DFT results

| compound | symmetry | case | method | remark | isotropic hyperfine parameter a for ²⁷Al [MHz] | axial hyperfine coupling constant b of ²⁷Al with A∥ = a + 2b [MHz] |
|---|---|---|---|---|---|---|
| wurtzite AlN | P63mc | B on Al's site next to a vacancy of Al, charge -2, spin 1/2, about C1 symmetry, nucleus: Al with 4 N at 1.88 to 1.94 Å, 1.94 Å from the atom with the most spin | DFT-HSE06 | the isotropic part lacks core polarization | -29.0 | 0.79 |
| alpha-Al2O3 | R-3c | La on Al's site, charge +1, spin 1/2, about C1 symmetry, nucleus: Al with 6 O at 1.84 to 1.98 Å, 1.88 Å from the atom with the most spin | r2SCAN on HSE06 geometries | the isotropic part lacks core polarization | -9.86 | 0.61 |
| monoclinic HfO2 | P2_1/c | Al substituting for Hf, charge 0, spin 1/2, about C1 symmetry, nucleus: Al with 6 O at 1.85 to 2.10 Å, part of the defect, 2.1 Å from the atom with the most spin | r2SCAN on HSE06 geometries | a lower, rearranged state exists; the isotropic part lacks core polarization | -15.5 | 0.66 |
| diamond cubic Si | Fd-3m | Al on Si's site next to In on Si's site, charge -1, spin 1/2, about C3v symmetry, nucleus: Al with 3 Si at 2.39 to 2.40 Å and 1 In at 2.71 Å, part of the defect and with the most spin | r2SCAN on HSE06 geometries | the isotropic part lacks core polarization | 60.9 | 31.0 |
| alpha-quartz SiO2 | - | As-Al pair (As_Si–Al_Si), charge +1, spin 1/2, about C1 symmetry, nucleus: Al with 4 O at 1.68 to 1.81 Å, part of the defect, 1.81 Å from the atom with the most spin | DFT-HSE06 | HSE06, which gave the structure, may spread the hole too far; the isotropic part lacks core polarization | -26.3 | 0.82 |
| monoclinic ZnGaInO4 | P2/m | Zn-Al pair (Zn_Ga–Al_Ga), Ga and Zn ordered in rows, charge 0, spin 1/2, about Cs symmetry, nucleus: Al with 5 O at 1.81 to 1.93 Å, part of the defect, 1.84 Å from the atom with the most spin | DFT-HSE06 | the isotropic part lacks core polarization | -26.0 | 1.00 |
| β-Si3N4 | - | vacancy-Al pair (V_N–Al_Si), charge -1, spin 1/2, on the N site with 3 Si at a mean 1.73 Å, about Cs symmetry, nucleus: Al with 3 N at 1.87 to 1.89 Å, part of the defect, 2.72 Å from the atom with the most spin | PBEsol on HSE06 geometries | the isotropic part lacks core polarization | -20.7 | 6.20 |